Simulation summary

[r2SCAN] ZrC (space group Fm-3m), O hopping between interstitial positions, at rest O takes a site of C and pushes that atom out, at the highest saddle for diffusion in three dimensions, O next to 1 C: minimum O-C distance = 1.35 angstrom, distance from O to the nearest ideal C lattice site = 0.96 angstrom, jump length of O = 1.28 angstrom